Calculated properties

Q: What does r²SCAN give for an In atom (bonded to 6 O; 2.65 Å from the defect) at interstitial H (charge -1; as a hydroxyl; nearest metals Ga at 2.2 Å, In at 2.6 Å, In at 2.6 Å, Zn at 2.9 Å and In at 3.4 Å) in amorphous InGaZnO₄ cooled from the melt at 270 K/ps (remark: such values missed their lab check, which had only other elements; a learned potential made the glass; it may ionize in a larger cell; metals trap two of the electrons, and in HSE06 such forms are almost never as stable as charge +1)?
A: The ¹¹⁵In NQCC (C_Q) is 167 MHz and the quadrupolar asymmetry parameter ηQ is 0.57.